Q: What does r²SCAN-D4//PBE0-D3(BJ) give for the gas-phase reaction Cu(nacnac)(N2) → Cu(nacnac) + N2 (nacnac: N,N'-dimethyl-2,4-pentanediiminato) (remark: this method missed its lab check)?
A: The reaction enthalpy for bond cleavage at 298 K is 93.1 kJ mol⁻¹.

Task: estimate the detailed balance with unit sticking on r²SCAN+rVV10//rev-vdW-DF2 result for SiI3CH3 adsorbed on the (10-12) facet of TaSi2 with Si as the terminating layer (remark: the same calculation in rev-vdW-DF2 missed its lab check on binding energies).
Answer: common logarithm of the desorption rate coefficient k_des in s⁻¹ at 200 °C 10.9, common logarithm of the desorption rate coefficient k_des in s⁻¹ at 300 °C 11.9 and common logarithm of the desorption rate coefficient k_des in s⁻¹ at 400 °C 12.6

Q: What does HSE06 on r²SCAN+rVV10 geometries give for centrosymmetric orthorhombic (Pbcn) HfO2 with Ba dopants on 3.12% of the metal sites and dopant-compensating vacancies on 1.56% of the O sites (0% biaxial strain relative to the polar phase's (001) plane, lowest-energy orientation for this phase, one Hf31BaO63 SQS cell) (remark: not checked against measurements)?
A: The total energy difference with respect to the Pca2_1 ferroelectric film is 16.2 meV per formula unit.

Task: estimate the ωB97M-V//r²SCAN+rVV10 result for ZnMe2 adsorbed on bare bixbyite In2O3(111) (coverage 0.56 per nm², intact) (remark: not checked against measurements; at best metastable, as a reacted form is lower in r2SCAN+rVV10).
Answer: adsorption energy E_ads (negative = exothermic) -1.13 eV

Task: estimate the ωB97M-V/C-PCM//B3LYP-D4 result for the aqueous cleavage of the Sb-O bond of Sb(OH)2-OSb(OH)2 (a cluster model of the native oxide of a III-V compound of Sb) by HF2⁻ (extra explicit waters: 3, etchant: 1 M, mechanism: associative) (remark: this method missed its lab check; the change with temperature is unreliable).
Answer: log10(k_Eyring/s⁻¹) per bond at 80 °C with 1 mol/L etchant 6.8

Task: estimate the ωB97M-V/SMD//B3LYP-D4 with no outer waters result for the aqueous species TeOF5(OH)²⁻ (PBPY-7, singlet).
Answer: intrinsic atomic orbital (IAO) charge of the Te atom 2.90 e, average IAO charge per F ligand -0.68 e, oxo oxygen partial charge from intrinsic atomic orbital analysis -1.08 e, hydroxide ligand IAO charge -0.43 e and IAO charge on the most positive H 0.418 e

Task: estimate the ωB97M-V//PBE0-D3(BJ) result for the gas-phase reaction Hf(NEt2)(OMe)3 → HfH(OMe)3 + EtN=CHMe (remark: not checked against measurements).
Answer: enthalpy of reaction at 298 K 162.2 kJ mol⁻¹, reaction free energy at 298 K and 1 bar 110 kJ mol⁻¹, reaction free energy at 500 K and 1 bar 71 kJ mol⁻¹ and reaction free energy at 700 K and 1 bar 32 kJ mol⁻¹

Q: What does r²SCAN+rVV10 + harmonic transition-state theory on rescaled rev-vdW-DF2 geometries and vibrations give for O out-diffusion at the Al/Sc-terminated Al3Sc(111) surface (1.1 O/nm², most stable site at 2.15–4.3 Å depth → most stable site at depth ≤ 2.15 Å) (remark: not checked against measurements)?
A: The decadic logarithm of the 200 °C rate coefficient in s⁻¹ is 11.4, the decadic logarithm of the 300 °C rate coefficient in s⁻¹ is 11.7 and the decadic logarithm of the 400 °C rate coefficient in s⁻¹ is 11.9.

Task: estimate the r2SCAN result for an O atom (bonded to 1 In and 4 Zn; 3.52 Å from the defect) at an O vacancy (charge 0; the missing O was bonded to 2 In and 1 Zn; nearest metals Zn at 1.6 Å, In at 1.9 Å, In at 1.9 Å, Ga at 3.3 Å and Zn at 3.6 Å) in InGaZnO4 (amorphous, quench rate = 3 K/ps) (remark: such values missed their lab check; a learned potential made the glass).
Answer: NQCC C_Q for ¹⁷O -2.47 MHz and EFG tensor asymmetry 0.81

Q: What does ωB97M-V//r²SCAN+rVV10 give for hexafluorobutadiene adsorbed on dried amorphous SiO2, with strained, exposed Si and 1.4 free OH per nm² (coverage 0.69 × 10¹⁴ cm⁻², molecular state) (remark: the same calculation in r2SCAN+rVV10 missed its lab check; one small patch, and a learned potential made the glass; the surface is metastable, as it has a lower form; at best metastable, as a reacted form is lower in r2SCAN+rVV10)?
A: The adsorption energy E_ads (negative = exothermic) is -0.66 eV.

Task: estimate the optB88-vdW//rev-vdW-DF2 result for the dissociation of adsorbed CHCH(O)CHC into adsorbed CCHCH(C)O and H on Ru(0001) (remark: the same calculation in rev-vdW-DF2 missed its lab check).
Answer: activation energy (E_a) relative to the adsorbed reactant state 0.41 eV

Q: What does ωB97M-V/SMD//B3LYP-D4 with no outer waters give for the aqueous conversion of [Ba(NH3)(H2O)8]²⁺ (capped square antiprismatic, singlet) to [Ba(NH3)(H2O)7]²⁺ (square antiprismatic, singlet) (balanced with H2O(l)) (remark: not checked against measurements)?
A: The change in standard Gibbs free energy at 25 °C is -10.7 kJ mol⁻¹.